Calculated properties

compound, space group, system, functional, remark, result
Mg2Ag5Cu, Pbam, "neutral vacant magnesium site, 32-site supercell, all Δμ = 0 relative to the elemental phases", PBEsol, -, ΔEf 1.6 eV
TaMn5Al4, P4/mmm, -, r²SCAN, -, total magnetic moment per atom 1.5 Bohr magnetons per atom
Hg2Zn4S3Se3, P1, "neutral Zn vacancy (site 1 of 4), 24-atom cell", LDA, doubtful, total spin moment per cell 0.003 μ_B
ordered PtSe1.5Te0.5, P2/m, "bismuth replacing tellurium, substituted fraction x = 1/4", r²SCAN+rVV10, -, energy of substitution 0.2 eV